Simulation summary

- clean InN(0001)-2×2 with In adatoms, reaction PH3(g) → PH2* + H* (dissociative adsorption; PH2 goes to the In rest atom and H to the In adatom) at an adatom and the nearest rest atom (bare In and bare In), 1.30 nm² cell: r2SCAN+rVV10 (remark: its electronic state is in doubt) r(P-In), bond formed, in the product geometry 2.55 Å, r(H-In), bond formed, in the product geometry 2.03 Å